DFT results

Task: estimate the LDA result for bromine-site sulfur (site 4 of 12) in Nb2LiNaBr12 (Pc, monoclinic) (1 in 24) (remark: doubtful: it includes the strain energy of another functional's geometry).
Answer: substitution energy 2.2 eV

Task: estimate the PBE result for a neutral arsenic-on-antimony antisite defect in InBSbAs (P3m1, trigonal) (36-atom cell, from the pure elements).
Answer: defect formation energy 0.2 eV

Task: estimate the PBE result for Mn substituting for Ag in chalcopyrite AgGaSe2 (I-42d) (1 in 8) (remark: doubtful: the moment doesn't fit the electron count, so bands are partly filled on this k-mesh).
Answer: calculated gap between filled and empty levels 0.000 eV

Task: estimate the EAM (force field) result for Ni3Co2Fe5 (P2/m, monoclinic).
Answer: lowest optical phonon at the zone centre (negative if imaginary) 63.97 cm⁻¹

Task: estimate the PBE result for phosphorus-site germanium in Ta2AsP (Imm2, orthorhombic) (1 in 9).
Answer: lattice constant a 3.398 Å, lattice constant b 3.420 Å, lattice constant c 11.59 Å, mean distance from the doped site to its 6 nearest neighbours 2.614 Å and change in volume per atom 0.619 %

Task: estimate the PBE result for the (001) surface of rutile SnO2 (P42/mnm) (4.9 Å film).
Answer: mean distance to the nearest neighbour 1.991 Å, distance between the film's outermost nuclei 3.454 Å and shortest distance between two atoms 1.975 Å

Task: estimate the LDA result for the GaInAsSb(11-20) surface (R3m, rhombohedral) (6.4 Å film).
Answer: electron affinity 5.0 eV

Q: What does LDA give for the (11-20) surface of InAlSb2 (R3m) (6.8 Å film)?
A: The ionization potential is 4.9 eV.